First-principles data

| Crystal | Space group | System | Theory | Result |
|---|---|---|---|---|
| CuCd(OH)4 | P21 | - | r2SCAN+rVV10 | volume per atom 9 Å3/atom |
| Lu3Zn2F13 | C2/m | - | DFT-PBE | theoretical density 3.85 g/cm^3; ΔE vs. competing phases 33 meV/atom; atomization energy per atom 5.07 eV atom⁻¹ |
| CsPF6 | P63/mmc | - | r2SCAN0 | calculated energy band gap 11.3 eV |
| Sr3V2O8 | R-3m | - | the RPA on formation and cohesion (on PBEsol's orbitals) | RPA formation energy -2.99 eV atom⁻¹; RPA atomization energy per atom 5.58 eV atom⁻¹ |
| Ca2Fe2SbO8 | C2 | - | DFT-r2SCAN | theoretical density 4.50 g/cm^3; ΔE vs. competing phases 58 meV/atom; atomization energy per atom 5.12 eV atom⁻¹ |
| KMnCrF6 | F-43m | - | DFT-r2SCAN | formation energy per atom -3.1 eV atom⁻¹ |
| YbI2 | Pnma | - | r2SCAN+rVV10 | magnetization M 0.0 μB per atom |
| Mn2ZnGa | P4/mmm | transition: Curie | PBE linear response, mean field | mean-field Curie temperature from linear-response theory 512 K |